compound	space group	case	method	remark	E_f [eV]
ordered GaAs0.5P0.5	P-4m2, tetragonal	neutral gallium antisite on the phosphorus site (Ga_{P}), pure-element reservoirs, 32-atom supercell	DFT-PBE	doubtful	2.1
Sc3InGaN5	Cm	neutral N interstitial, 30-atom cell, from the pure elements	MACE-MPA-0 (machine-learned potential)	-	2.3